{"compound": "In-Ga-O in the amorphous phase (In:Ga at. ratio 1:2)", "system": "O atom (of a hydroxyl; neighbours In at 2.14 Å (which has 6 O), In at 2.24 Å (6 O), In at 2.31 Å (5 O); H at 0.971 Å; 0.97 Å from the defect) at interstitial H (charge -1; as a hydroxyl; nearest metals In at 2.4 Å, In at 2.7 Å, In at 2.7 Å, In at 2.8 Å and In at 3.0 Å)", "method": "LAK on r2SCAN geometries", "remark": "such values missed their lab check; a learned potential made the glass; it may ionize in a larger cell; metals trap two of the electrons, and in HSE06 such forms are almost never as stable as charge +1; includes a lasting rearrangement of the glass", "¹⁷O quadrupole coupling constant (C_Q) [MHz]": -6.08, "quadrupolar asymmetry": 0.73}
{"compound": "the reaction O2* → 2 O* on Ru(0001) precovered with 5.9 O per nm²", "system": "1.02 nm² cell", "method": "RPBE//rev-vdW-DF2", "remark": "any barrier to entering the layer is left out; no saddle, as the path falls straight to the products", "E_max(proposed path) − E(gas-phase reactant) [eV]": -1.07}
{"compound": "the third transition state in the aqueous cleavage of the Ge-N bond of Ge(OH)3-NH2 (a cluster model of the oxidised surface of a nitride of Ge) by OH⁻", "system": "3 further explicit waters, etchant at 1 mol/L, associative path; at this point: H transfer", "method": "ωB97M-V/SMD//B3LYP-D4", "Wiberg index of the scissile Ge–N bond to the leaving group": 0.40, "IAO net charge q(Ge) of the central atom [e]": 1.67, "IAO charge on the leaving N [e]": -0.75}
{"compound": "adsorbate-free W (110) facet", "system": "Hf atom (bonded to 4 F, and to W of the surface) of intact adsorbed HfF4, coverage 0.88 per nm²", "method": "r2SCAN on r2SCAN+rVV10 geometries", "Q_Bader of Hf (ground state) [e]": 2.23, "q_Bader(Hf) with the core hole (hole charge included) [e]": 1.90, "extra electrons in the adsorbate's Bader volumes with the core hole relative to the ground state (overestimate of charge transfer)": 1.20}
{"compound": "bare (110) face of molybdenum", "system": "tricarbonyl(cycloheptatriene)molybdenum adsorbed on a full inhibitor layer of aniline (bound by aniline → C6H6N* + ½ H2; 2.6 per nm²), less one molecule per cell,, 1.54 nm² cell", "method": "rev-vdW-DF2//r2SCAN+rVV10", "remark": "not checked against measurements; the adsorbed molecule has taken so much charge that it has all but reacted", "adsorption energy of the intact molecule, negative when bound [eV]": -4.71}
{"compound": "beta-Si3N4", "space_group": "P63/m", "system": "As on Si's site, in its lowest form at each charge", "method": "HSE", "remark": "not checked against measurements", "hydrostatic strain-induced shift in formation energy for charge state q = -1 at ΔV/V = -1.5%, with EF at the valence band maximum [meV]": 116, "hydrostatic strain-induced shift in formation energy for charge state q = -1 at ΔV/V = +1.5%, with EF at the valence band maximum [meV]": -128, "change in defect formation energy at -2% biaxial strain in the (001) plane for charge state -1, with the Fermi level at the VBM [meV]": 412, "change in defect formation energy at +2% biaxial strain in the (001) plane for charge state -1, with the Fermi level at the VBM [meV]": -514, "change in defect formation energy at -1% strain under uniaxial stress along [100] for charge state -1, most favorable orientation, Fermi level at the VBM [meV]": -21, "change in defect formation energy at +1% strain under uniaxial stress along [100] for charge state -1, most favorable orientation, Fermi level at the VBM [meV]": -142}
{"compound": "gas-phase metathesis ScCl3 + Al(N(CH3)2)3 → Sc(N(CH3)2)Cl2 + Al(N(CH3)2)2Cl", "method": "ωB97X-D3(BJ)", "reaction entropy ΔSr (298 K, 1 bar) [J/(mol K)]": 24.2, "ΔZPE of reaction [kJ/mol]": 0.0}
{"compound": "single Rh adatom at an Ta-substituted B-type step of Rh(111), with every second edge atom replaced by Ta", "method": "transition-state theory on RPBE with PBEsol's prefactor", "remark": "the same calculation in r2SCAN+rVV10 missed its lab check on barriers; the added element's arrangement is assumed", "single-path hop rate of a step-attached adatom along the step foot at 25 °C [s⁻¹]": 0.10, "single-path hop rate of a step-attached adatom along the step foot at 100 °C [s⁻¹]": 48, "single-path hop rate of a step-attached adatom along the step foot at 250 °C [s⁻¹]": 52000, "single-path hop rate of a step-attached adatom along the step foot at 400 °C [s⁻¹]": 2.5e+06}
{"compound": "Si30C10O55H30 model of organosilicate glass (SiCOH) with a methyl-to-silicon ratio of 1:3", "system": "reaction Si-O + HCl → Si-Cl + H-O of one molecule with one Si-O bond, at one 1.63 Å bond picked as typical, with the attacked Si bonded to 3 O and 1 C, and the leaving O to 2 Si at an angle of 144° to the bond", "method": "transition-state theory on r2SCAN+rVV10", "remark": "not checked against measurements; the glass is a bond-switching model; may be several orders of magnitude too high; the highest of 2 saddles; no tunnelling or back reaction", "base-10 logarithm of the unimolecular rate constant in s⁻¹ for reaction of the pre-reactive complex at 25 °C": -11.6, "log₁₀ k_eff (effective rate per bond in s⁻¹, equilibrium with 1 bar gas, 25 °C)": -24.6}
{"compound": "single Nb vacancy in amorphous NbN", "system": "mean over sites", "method": "RPBE on r2SCAN geometries", "remark": "not checked against measurements; a learned potential made the glass; sites were chosen for an easy hop of the host's atom", "Nb vacancy formation energy, bulk niobium reference [eV]": 0.99}
{"compound": "homogeneous gas-phase protolytic reaction between WO2Cl2 and CH3OH producing WO2(CH3O)Cl and HCl", "method": "ωB97X-D3(BJ)", "W-O distance (new bond, first product) [Å]": 1.85, "MBO of the newly formed W–O bond in product 1": 1.09, "first product's Hirshfeld charge on tungsten [e]": 0.84, "r(H–Cl) for the bond formed in the second product [Å]": 1.28, "Mayer bond order of the second product's new hydrogen–chlorine bond": 0.99}
{"compound": "alpha-quartz SiO2", "space_group": "P3221", "system": "interstitial Ag, charge +2, spin 1/2, about C2 symmetry", "method": "PBEsol on HSE06 geometries", "N↑ − N↓ summed over all Ag atoms [electrons]": 0.42, "N↑ − N↓ summed over all O atoms [electrons]": 0.58, "N↑ − N↓ summed over all Si atoms [electrons]": 0.00}
{"compound": "cubic NiAl", "space_group": "Pm-3m, cubic", "system": "zirconium on a nickel site at an antiphase domain boundary lying on (112), with a shift of 1/2[11-1]", "method": "r²SCAN", "remark": "not checked against measurements; the reference site may not be converged; may be too low, as whole planes slid", "E_seg at the site nearest the fault plane, negative for binding [eV]": -1.571}
{"compound": "polar orthorhombic ZrO2 (space group Pca2₁)", "system": "(001) film at +3% biaxial strain, lowest unconstrained path found for polarization reversal in 32 formula units", "method": "r2SCAN+rVV10", "volume per cation site (TS) [Å³]": 35.64, "calculated band-gap energy (at the transition state) [eV]": 4.49}
{"compound": "electron-impact cracking of BFI2 gas to BI2⁺ + F + 2e⁻", "method": "PBE0-D3(BJ)//ωB97X-D3(BJ)", "remark": "not checked against measurements", "thermochemical threshold at 0 K [eV]": 13.61}
{"compound": "a-InGaZnO4 (cooling rate 3 K/ps)", "system": "O atom (bonded to 3 In and 1 Ga; 3.98 Å from the defect) at an O vacancy (charge +2; the missing O was bonded to 3 In; nearest metals In at 1.9 Å, In at 2.3 Å, In at 2.3 Å, Ga at 3.0 Å and Ga at 3.5 Å)", "method": "r²SCAN", "remark": "not checked against measurements; a learned potential made the glass; without the cell's charged background, about 0.2 eV higher per unit of positive charge; with the core hole its sign may differ", "initial-state O 1s binding energy relative to the average for oxygen in the defect-free film [eV]": 0.30, "initial-state O 1s core-level binding energy shift relative to the same atom in the defect-free structure [eV]": -0.22}